DFT results

At the HSE06 level, cesium sodium chromium chloride (Cs3NaCr2Cl9) [P-3m1, No. 164] shows a calculated Eg (direct) of 0.49 eV. At the r²SCAN level, PuGeF6 [Fm-3m, No. 225] shows a calculated Eg (direct) of 1.13 eV and a calculated fundamental gap including spin–orbit effects of 0.93 eV. According to HSE06, potassium neptunium oxide (K3NpO4) [P2/c, No. 13] has a calculated Eg (direct) of 3.17 eV. According to HSE06, ferroelastic lead orthophosphate has a calculated Eg (direct) of 5.00 eV, a calculated fundamental gap including spin–orbit effects of 4.41 eV and a calculated smallest direct gap including spin–orbit coupling (SOC) of 4.58 eV. According to HSE06, calcium tantalum oxide (Ca4Ta2O9) [P-3c1, No. 165] has a calculated Eg (direct) of 6.28 eV, a calculated fundamental gap including spin–orbit effects of 6.24 eV and a calculated smallest direct gap including spin–orbit coupling (SOC) of 6.24 eV. According to HSE06, calcium silver oxide (Ca5AgO6) [C2/m, No. 12] has a calculated Eg (direct) of 1.69 eV. At the HSE06 level, indium protactinium chloride (In2PaCl6) [P21/c, No. 14] shows a calculated Eg (direct) of 3.29 eV. According to HSE06, cesium cadmium oxide (Cs2Cd2O3) [P21/c, No. 14] has a calculated Eg (direct) of 2.12 eV and a calculated fundamental gap including spin–orbit effects of 2.11 eV.